DFT results

| Compound | Case | Functional | Remark | Result |
|---|---|---|---|---|
| unsupported (112) nanosheet comprising 8 cationic layers of t-Hf₀.₅Zr₀.₅O₂ (P42/nmc) | indexing cell: 3.6 × 3.6 × 5.2 Å, cation order: alternating Hf/Zr planes, H₂O coverage: 2 per 37 Å² cell on each face | r²SCAN+rVV10 | this method missed its lab check; it may have no barrier to the lower form; only metastable | surface energy γ (mean of both faces, relative to the crystal and free H2O at 0 K) 0.30 J m-2 |
| a free-standing (010) film of 6 cation layers cut from antipolar orthorhombic (Pbca) HfO2 | indexed on a 10.0 × 5.2 × 5.0 Å cell, bare | r²SCAN on r²SCAN+rVV10 geometries | not checked against measurements; it may have no barrier to the lower form; only metastable | surface energy γ (mean of both faces) 1.95 J m-2; relative energy ΔE referenced to monoclinic P21/c bulk 554.8 meV per cation; absolute difference in E_vac between the top and bottom surfaces 0.00 eV |